{"compound": "Ta4Zr3C7", "space_group": "No. 12", "system": "P atom occupying a C lattice site (P_C) (next to 6 Ta), 14.3% P", "method": "PBEsol", "D(E) averaged from about 0.4 eV below to about 0.4 eV above EF [states/eV per atom]": 0.305}
{"compound": "TiZrHfN3", "space_group": "No. 156", "system": "F atom occupying a N lattice site (F_N) (site 4 of 6), 5.56% F", "method": "LDA", "D(E) averaged from about 0.4 eV below to about 0.4 eV above EF [states/eV per atom]": 0.354}
{"compound": "CsCl-type ZnLa", "system": "In atom occupying a Zn lattice site (In_Zn), 1 in 16", "method": "LDA", "D(E) averaged from about 0.4 eV below to about 0.4 eV above EF [states/eV per atom]": 0.985}
{"compound": "NiPt3GeSi3", "space_group": "No. 6", "method": "r²SCAN", "D(E) averaged from about 0.4 eV below to about 0.4 eV above EF [states/eV per atom]": 0.255}
{"compound": "ordered Hf0.4Zr0.2Ti0.4N", "space_group": "No. 12", "method": "AM05", "D(E) averaged from about 0.4 eV below to about 0.4 eV above EF [states/eV per atom]": 0.392}
{"compound": "IrLaGe", "space_group": "No. 109", "method": "r2SCAN+rVV10", "D(E) averaged from about 0.4 eV below to about 0.4 eV above EF [states/eV per atom]": 0.584}
{"compound": "LiC6", "space_group": "P6/mmm", "system": "B substituting for C, 5.56% B", "method": "LDA", "D(E) averaged from about 0.4 eV below to about 0.4 eV above EF [states/eV per atom]": 0.150}
{"compound": "hafnium nitride (HfN)", "space_group": "No. 194", "system": "under -3% of biaxial strain in the (0001) plane", "method": "r²SCAN", "D(E) averaged from about 0.4 eV below to about 0.4 eV above EF [states/eV per atom]": 0.251}
{"compound": "NiPt5Hf2Si8", "space_group": "No. 6", "method": "revTPSS", "D(E) averaged from about 0.4 eV below to about 0.4 eV above EF [states/eV per atom]": 0.485}
{"compound": "B2 CuY", "method": "PBEsol", "D(E) averaged from about 0.4 eV below to about 0.4 eV above EF [states/eV per atom]": 0.704}
{"compound": "rock-salt scandium monocarbide", "method": "r2SCAN+D3(BJ)", "D(E) averaged from about 0.4 eV below to about 0.4 eV above EF [states/eV per atom]": 0.683}
{"compound": "C15 Laves phase V2Ta", "system": "Sn atom occupying a Ta lattice site (Sn_Ta), 1 in 8", "method": "r2SCAN+SOC", "D(E) averaged from about 0.4 eV below to about 0.4 eV above EF [states/eV per atom]": 1.091}
{"compound": "Laves phase Bi2Cs", "space_group": "No. 227", "system": "Sb atom occupying a Bi lattice site (Sb_Bi), 1 in 16", "method": "PBE", "remark": "doubtful", "D(E) averaged from about 0.4 eV below to about 0.4 eV above EF [states/eV per atom]": 0.377}
{"compound": "ordered NbSe1.75Te0.25", "space_group": "No. 156", "method": "GFN1-xTB (tight binding)", "D(E) averaged from about 0.4 eV below to about 0.4 eV above EF [states/eV per atom]": 1.077}
{"compound": "fluorite-type cobalt disilicide", "method": "PBE", "D(E) averaged from about 0.4 eV below to about 0.4 eV above EF [states/eV per atom]": 0.343, "G_VRH [GPa]": 74.04, "Hill Young's modulus EH [GPa]": 195.4, "elastic stiffness coefficient c11 [GPa]": 248.3, "elastic stiffness coefficient c12 [GPa]": 146.2, "elastic stiffness coefficient c44 [GPa]": 94.99, "expt.": "Young's modulus = 160 GPa, C11 = 225 GPa (single crystal, 298 K, ultrasonic), C12 = 138 GPa (single crystal, 298 K, ultrasonic), C44 = 84 GPa (single crystal, 298 K, ultrasonic)"}
{"compound": "Pb4TaSc", "space_group": "No. 22", "method": "PBE", "D(E) averaged from about 0.4 eV below to about 0.4 eV above EF [states/eV per atom]": 0.598}